Formula	Space group	Case	Method	Result
ordered Hf<sub>0.75</sub>Zr<sub>0.25</sub>O<sub>2</sub>	I-42m	-	GGA-PBEsol	a-axis length 5.052 Å; unit-cell parameter c 10.29 Å; density ρ 9.541 g/cm³; mean nearest-neighbour distance 2.070 Å; minimum first-shell distance around O 2.062 Å; first-shell O bond distance (max.) 2.582 Å
ordered PbGeSe<sub>1.5</sub>Te<sub>1.5</sub>	Cm	+1.5% (001) biaxial strain	rVV10	a-axis length 19.92 Å; cell length b 4.271 Å; unit-cell parameter c 7.262 Å; density ρ 6.570 g/cm³; mean nearest-neighbour distance 2.833 Å; minimum first-shell distance around Te 2.790 Å
HfGeO<sub>4</sub>	Pmn2<sub>1</sub>	+0.8% (001) biaxial strain	GGA-PBEsol	a-axis length 3.864 Å; cell length b 6.198 Å; unit-cell parameter c 8.907 Å; density ρ 4.906 g/cm³; mean nearest-neighbour distance 1.830 Å; minimum first-shell distance around Hf 1.919 Å
NbWIr<sub>6</sub>	P-6m2	under uniaxial strain of +2% in the [0001] direction	GGA-PBEsol	a-axis length 5.478 Å; unit-cell parameter c 4.490 Å; density ρ 20.35 g/cm³; mean nearest-neighbour distance 2.719 Å; minimum first-shell distance around Ir 2.693 Å; first-shell Ir bond distance (max.) 2.785 Å